Calculated properties

CH₃C(C)CCH₂(ads) → CH₃CC(ads) + CH₂C(ads) on Ru(0001)
functional: rev-vdW-DF2
C–C separation in the transition state of the bond undergoing scission: 1.98 angstrom
transition-state imaginary-mode wavenumber with immobile slab atoms, sign dropped: 427 cm^-1
net Bader charge of the adsorbate at the transition state: -0.91 e
change in forward activation energy on including zero-point energy: -0.07 eV

CCHC(O)CHC(ads) → CCHCO(ads) + CHC(ads) on Rh(211)
functional: rev-vdW-DF2
C–C separation in the transition state of the bond undergoing scission: 1.89 angstrom
transition-state imaginary-mode wavenumber with immobile slab atoms, sign dropped: 454 cm^-1
net Bader charge of the adsorbate at the transition state: -0.92 e
change in forward activation energy on including zero-point energy: -0.08 eV